1. orthorhombic Y2Ga3N5 [Imm2]: PBEsol isotropic shear modulus μ (Hill approximation) 74.16 GPa, E_VRH 190.2 GPa, Poisson's ratio (Voigt–Reuss–Hill average) 0.282, polycrystalline longitudinal sound velocity 6.373 km s⁻¹, speed of sound (shear waves, polycrystal) 3.511 km s⁻¹
2. Ti4C2PS [P-6m2]: SevenNet-l3i5 (machine-learned potential) isotropic shear modulus μ (Hill approximation) 98.48 GPa, E_VRH 248.0 GPa, C11 269.6 GPa, C12 88.77 GPa, C13 137.1 GPa, C33 294.1 GPa
3. In5AlSb6 [R3]: PBEsol isotropic shear modulus μ (Hill approximation) 21.35 GPa, E_VRH 55.12 GPa, C11 74.86 GPa, C12 32.01 GPa, C13 23.40 GPa, C33 87.80 GPa
4. LuRhH6 [R-3m]: SevenNet-0 (machine-learned potential) isotropic shear modulus μ (Hill approximation) 24.83 GPa, E_VRH 68.17 GPa, C11 118.5 GPa, C12 69.53 GPa, C13 64.53 GPa, C33 182.7 GPa
5. Cs4OBrI [I4mm]: MACE-MPA-0 (machine-learned potential) isotropic shear modulus μ (Hill approximation) 4.24 GPa, E_VRH 10.97 GPa, C11 24.69 GPa, C12 4.05 GPa, C13 2.98 GPa, C33 13.50 GPa
6. triclinic TaTiW8 [P-1]: PET-OMAD-S (machine-learned potential) isotropic shear modulus μ (Hill approximation) 97.86 GPa, E_VRH 260.8 GPa, highest zone-center phonon frequency of the computed cell 294.3 1/cm, E_mix (ref. TiW4 and TaW4, both C2/m) -0.667 meV atom⁻¹, Poisson's ratio (Voigt–Reuss–Hill average) 0.333, polycrystalline longitudinal sound velocity 4.679 km s⁻¹
7. monoclinic Rb2Cd2SnTe4 [C2/m]: PET-MAD-S 1.6 (machine-learned potential) isotropic shear modulus μ (Hill approximation) 10.97 GPa, E_VRH 27.62 GPa, Poisson's ratio (Voigt–Reuss–Hill average) 0.259, polycrystalline longitudinal sound velocity 2.556 km s⁻¹, speed of sound (shear waves, polycrystal) 1.458 km s⁻¹, Debye characteristic temperature from elastic data 145.3 K
8. tetragonal Ag5Cu [P4/mmm]: EAM (force field) isotropic shear modulus μ (Hill approximation) 32.85 GPa, E_VRH 89.62 GPa, C11 167.2 GPa, C12 67.33 GPa, C13 98.62 GPa, C33 126.8 GPa
9. Rb4NaH5 [R-3m]: PBEsol isotropic shear modulus μ (Hill approximation) 7.50 GPa, E_VRH 18.99 GPa, C11 20.44 GPa, C12 11.49 GPa, C13 7.75 GPa
10. CsKPdI2Cl2 [P2/m]: SevenNet-l3i5 (machine-learned potential) isotropic shear modulus μ (Hill approximation) 4.87 GPa, E_VRH 12.62 GPa, highest zone-center phonon frequency of the computed cell 296.5 1/cm, Poisson's ratio (Voigt–Reuss–Hill average) 0.296, polycrystalline longitudinal sound velocity 2.164 km s⁻¹, speed of sound (shear waves, polycrystal) 1.164 km s⁻¹
11. tetragonal In2Al2SbAs3 [P-4m2]: PBEsol isotropic shear modulus μ (Hill approximation) 29.07 GPa, E_VRH 74.99 GPa, C11 107.1 GPa, C12 27.65 GPa, C13 46.11 GPa
12. orthorhombic Al3P2Sb [Imm2]: PBEsol isotropic shear modulus μ (Hill approximation) 38.83 GPa, E_VRH 99.04 GPa, Poisson's ratio (Voigt–Reuss–Hill average) 0.275, empirical-model Hv 5.863 GPa, polycrystalline longitudinal sound velocity 6.278 km s⁻¹
13. orthorhombic Hf2ZrTa3Mn6 [Cmmm]: SevenNet-l3i5 (machine-learned potential) isotropic shear modulus μ (Hill approximation) 22.57 GPa, E_VRH 64.92 GPa, highest zone-center phonon frequency of the computed cell 211.9 1/cm, E_mix (ref. HfTaMn2 and ZrTaMn2, both P4/mmm) 0.737 meV atom⁻¹, Poisson's ratio (Voigt–Reuss–Hill average) 0.438, polycrystalline longitudinal sound velocity 4.159 km s⁻¹
14. tetragonal NbNi2Ag [P4/mmm]: MACE-MPA-0 (machine-learned potential) isotropic shear modulus μ (Hill approximation) 47.92 GPa, E_VRH 128.3 GPa, C11 186.8 GPa, C12 92.21 GPa, C13 114.9 GPa, C33 178.3 GPa
15. cubic Be4SO3 [P-43m]: HSE06 isotropic shear modulus μ (Hill approximation) 122.1 GPa, E_VRH 296.9 GPa, highest zone-center phonon frequency of the computed cell 970.5 1/cm, E_mix (ref. BeS and BeO, both F-43m) 296.0 meV atom⁻¹, Poisson's ratio (Voigt–Reuss–Hill average) 0.216, polycrystalline longitudinal sound velocity 10.91 km s⁻¹
16. Mg2LaYNi4Ga4 [C2/m]: PET-OMat-S (machine-learned potential) isotropic shear modulus μ (Hill approximation) 35.22 GPa, E_VRH 92.79 GPa, highest zone-center phonon frequency of the computed cell 288.6 1/cm, E_mix (ref. MgLaNi2Ga2 and MgYNi2Ga2, both P-3m1) 6.025 meV atom⁻¹, Poisson's ratio (Voigt–Reuss–Hill average) 0.317, polycrystalline longitudinal sound velocity 4.594 km s⁻¹
17. In4Al2As3Sb3 [P3m1]: MACE-MPA-0 (machine-learned potential) isotropic shear modulus μ (Hill approximation) 20.37 GPa, E_VRH 53.48 GPa, C11 80.51 GPa, C12 33.34 GPa, C13 28.78 GPa, C33 86.16 GPa
18. cubic Rb2SiH6 [Fm-3m]: PET-OMAD-S (machine-learned potential) isotropic shear modulus μ (Hill approximation) 9.85 GPa, E_VRH 24.80 GPa, C11 29.15 GPa, C12 11.09 GPa, C44 10.44 GPa, Poisson's ratio (Voigt–Reuss–Hill average) 0.258
19. rhombohedral TiIr3 [R-3m]: PET-OMAD-S (machine-learned potential) isotropic shear modulus μ (Hill approximation) 182.4 GPa, E_VRH 453.9 GPa, C11 467.8 GPa, C12 209.2 GPa, C44 229.8 GPa, Poisson's ratio (Voigt–Reuss–Hill average) 0.244
20. orthorhombic BaSrPt2Ga2Sn4 [Amm2]: PET-OMat-S (machine-learned potential) isotropic shear modulus μ (Hill approximation) 25.07 GPa, E_VRH 65.94 GPa, highest zone-center phonon frequency of the computed cell 188.4 1/cm, E_mix (ref. BaPtGaSn2 and SrPtGaSn2, both I4mm) 1.256 meV atom⁻¹, Poisson's ratio (Voigt–Reuss–Hill average) 0.315, polycrystalline longitudinal sound velocity 3.402 km s⁻¹
21. SrAuPdSi2 [I-4m2]: PET-OMAD-S (machine-learned potential) isotropic shear modulus μ (Hill approximation) 47.74 GPa, E_VRH 123.4 GPa, C11 162.1 GPa, C12 50.95 GPa, C13 76.14 GPa, C33 161.4 GPa
22. hexagonal NaBaAs [P-6m2]: PET-OMAD-S (machine-learned potential) isotropic shear modulus μ (Hill approximation) 12.66 GPa, E_VRH 33.35 GPa, C11 58.86 GPa, C12 36.56 GPa, C13 8.51 GPa, C33 54.65 GPa
23. CsTlBa2Br6 [R3]: PET-OMat-S (machine-learned potential) isotropic shear modulus μ (Hill approximation) 4.63 GPa, E_VRH 12.51 GPa, C11 21.07 GPa, C12 12.48 GPa, C13 11.34 GPa, C33 15.69 GPa
24. monoclinic Y6Sb3AsSe2 [C2]: PET-OMat-S (machine-learned potential) isotropic shear modulus μ (Hill approximation) 38.68 GPa, E_VRH 96.83 GPa, highest zone-center phonon frequency of the computed cell 198.6 1/cm, E_mix (ref. Y3Sb2Se and Y3As2Se, both Immm) 8.653 meV atom⁻¹, Poisson's ratio (Voigt–Reuss–Hill average) 0.252, polycrystalline longitudinal sound velocity 4.492 km s⁻¹